Formula	Symmetry	System	Theory	Remark	Defect relaxation volume in charge state -1 at EF = E_VBM [Å³]	Trace of the relaxation volume tensor for q = -1, EF at the CBM [Å³]	Slope of defect formation energy vs. (001) biaxial tensile strain, charge state -1, Fermi level at VBM [meV/%]	dE_f/dε (uniaxial stress ∥ [100], tensile ε > 0, q = -1, EF = E_VBM) [meV/%]
HfO2	Pca21	Sr on Hf's site next to Ta on Hf's site, in its lowest form at each charge	HSE	not checked against measurements	11.0	9.6	-199	-45